ωB97X-D3(BJ) gives the product complex of the gas-phase ligand exchange Cu(acac)2 + Al(C2H5)3 → Cu(C2H5)(acac) + Al(C2H5)2(acac) (doublet; acac: acetylacetonate) a length of the Cu–O bond that is cleaved in the reaction of 2.24 Å, a Mayer bond order for the copper–oxygen bond that undergoes cleavage in the reaction of 0.16, a length of the Al–C bond that is cleaved in the reaction of 3.88 Å, a Mayer bond order for the aluminum–carbon bond that undergoes cleavage in the reaction of 0.00, a Cu–C separation for the bond created by the reaction of 1.95 Å and a Mayer bond order of the Cu–C bond formed in the reaction of 0.97.